Computed values

We ran HSE on Cs2P4O11 (P21212) and found that its ΔE$_f$ is -2.25 eV per atom.